Calculated properties

## O vacancy decorated with 2 H near the interface of amorphous SiO2 on amorphous InGaZnO4 (model no. 2), 3.2 Å into the a-InGaZnO4 from interface 1
HSE06 results
remark: one site in one model; the defect moves or rebonds away from this site; a lower state of another sort isn't counted; an unsure charge correction; a lower structure may be missing; the passivant doesn't stay bonded at the defect; not checked against measurements
energy gained by binding 2 separate interstitial H atoms from 5.0 Å into a-InGaZnO4 (positive if bound), E_F at the top of the a-InGaZnO4 valence band: 0.07 eV
binding energy (positive if bound) relative to 2 separate atoms of interstitial H 5.0 Å into the amorphous InGaZnO4, Fermi level at mid-gap of amorphous InGaZnO4: 0.07 eV
binding energy (positive if bound) relative to 2 separate atoms of interstitial H 5.0 Å into the amorphous InGaZnO4, Fermi level at the CBM of amorphous InGaZnO4: 0.07 eV